Computed values

AM05 gives CoPdGe (No. 129) a density of states N(E) averaged over approximately EF ± 0.2 eV of 0.982 states/eV per atom, a spin polarization around the Fermi energy of -52.01 % and a largest on-site spin moment of 0.443 μ_B.

PBEsol predicts that Ti3Nb2N5 (No. 166) (shear strain of +1.2% between the [11-20] and [0001] directions) has a density of states N(E) averaged over approximately EF ± 0.2 eV of 0.402 states/eV per atom.

r2SCAN gives Fe2PdPt3Ni2 (No. 65) a density of states N(E) averaged over approximately EF ± 0.2 eV of 0.597 states/eV per atom, a spin polarization around the Fermi energy of -57.05 % and a largest on-site spin moment of 3.412 μ_B.

PBEsol predicts that Ba2FeNbO6 (No. 123) (biaxial ε∥ = +1.6%, (110) plane) has a density of states N(E) averaged over approximately EF ± 0.2 eV of 0.250 states/eV per atom, a spin polarization around the Fermi energy of -46.25 %, a largest on-site spin moment of 3.413 μ_B, a strain energy of 4.897 meV per atom and a direction-averaged in-plane stress σip (positive for tension) of 3.926 GPa.

PBEsol gives LaScSi (No. 139) (with the lattice vectors of LaScGe) a density of states N(E) averaged over approximately EF ± 0.2 eV of 1.261 states/eV per atom.

PBE predicts that Cd2Au (I4/mcm) has a density of states N(E) averaged over approximately EF ± 0.2 eV of 0.340 states/eV per atom.

PBEsol predicts that B2 RhAl (Pm-3m) (at 6 GPa) has a density of states N(E) averaged over approximately EF ± 0.2 eV of 0.257 states/eV per atom and a mean magnitude of the group velocity on the Fermi surface of 5.875 10⁵ m/s.

WC predicts that AlNbC2 (No. 166) has a density of states N(E) averaged over approximately EF ± 0.2 eV of 0.189 states/eV per atom and a mean magnitude of the group velocity on the Fermi surface of 6.713 10⁵ m/s.